formula & case & method & remark & activation energy of the vacancy hop relative to Ni's own (barrier difference less binding) [eV] \\
\hline
Be substituting for Ni in amorphous Ni$_{50}$Zr$_{50}$ & mean value over the sites sampled & PBEsol on r²SCAN geometries & the same calculation in r2SCAN missed its lab check; a learned potential made the glass; only 2 sites gave a value; sites were chosen for an easy hop of the host's atom & 0.14 \\